First-principles data

formula	space group	method	result
tetragonal Ta5WMn4	P4/mmm	DFT (r2SCAN)	mean Bader charge (Ta) 0.73 e; mean Bader charge (W) -0.77 e; mean Bader charge (Mn) -0.72 e
cubic Hf2MoPt	Fm-3m	DFT (r2SCAN)	mean Bader charge (Hf) 1.50 e; mean Bader charge (Mo) -0.86 e; mean Bader charge (Pt) -2.14 e
orthorhombic Ba2SnGeTe5	Cmc21	r²SCAN+rVV10	mean Bader charge (Ba) 1.40 e; mean Bader charge (Sn) 0.75 e; mean Bader charge (Ge) 0.40 e; mean Bader charge (Te) -0.79 e
trigonal IrSn4	P3121	DFT (r2SCAN)	mean Bader charge (Ir) -1.26 e; mean Bader charge (Sn) 0.31 e
orthorhombic La2IrIn	Cmcm	DFT (r2SCAN)	mean Bader charge (La) 1.31 e; mean Bader charge (Ir) -1.88 e; mean Bader charge (In) -0.75 e
monoclinic La4SnAsTe2	P2/m	r²SCAN+rVV10	mean Bader charge (La) 1.57 e; mean Bader charge (Sn) -1.78 e; mean Bader charge (As) -1.78 e; mean Bader charge (Te) -1.35 e
monoclinic Rb2TcCl2F4	C2/m	DFT (r2SCAN)	mean Bader charge (Rb) 0.90 e; mean Bader charge (Tc) 2.21 e; mean Bader charge (Cl) -0.61 e; mean Bader charge (F) -0.70 e
tetragonal InAlF4	I4/mcm	DFT (r2SCAN)	mean Bader charge (In) 0.94 e; mean Bader charge (Al) 2.65 e; mean Bader charge (F) -0.90 e